First-principles data

## H-covered Si(001)-2×1, band of the bend of H bonded to two Si (mixed with the bend of SiH bonded to two Si; the higher in wavenumber of 2 such; one mode per cell) at the reacting site after the step H* + H* → H2(g) (with both atoms from the first of two neighbouring top atoms that aren't dimerised (SiH-H and SiH-H); each site atom also has an outer H), 2.4 nm² cell
GGA-PBEsol results
remark: not checked against measurements; the product may have lower forms
infrared intensity (per cell, field normal to the surface): 0.1 km/mol